DFT results

## (10-10)-oriented C14 Laves phase TaCo2 surface, 4.1 Å slab
PBE results
net magnetic moment: 0.3 μB/atom

## WMo2 in Fmmm, (001) surface, 6.7 Å film
optB88-vdW results
remark: doubtful: it includes the strain energy of another functional's geometry
surface energy: 3.0 J/m2

## Pd2Ni3 in C2/m, (001) surface, 10.9 Å film
LDA results
work function: 5.0 eV

## GeSi5N8 in Pm, V(N)^0 (site 7 of 8), 28-atom supercell
PBEsol results
calculated widest gap near the Fermi level: 1.234 eV
calculated gap between filled and empty levels: 0.000 eV

## (100)-oriented FeB-type titanium monosilicide surface in Pnma, 9.7 Å slab
PBEsol results
mean distance to the nearest neighbour: 2.442 Å
distance between the film's outermost nuclei: 8.071 Å
shortest distance between two atoms: 2.368 Å

## LaYTe6 in Amm2, sheet, 2 layers
PBE+D3(BJ) results
cleavage energy: 0.4 J/m2

## MgZnO2 in P4/mmm
PBEsol results
volume: 10 Å³/atom

## B20 RuGe in P213, (001) surface, 7.3 Å film
PBE results
surface energy: 1.6 J/m2